Simulation summary

Calculations on Hf2TiN3 [I4/mmm] with SevenNet-l3i5 (machine-learned potential) yield a volume of 11.1 Å³ per atom.
Calculations on BaSrPtGa [R3m] (at 2 GPa) with DFT (PBEsol) yield a lowest optical phonon at the zone centre (negative if imaginary) of 62.84 cm⁻¹.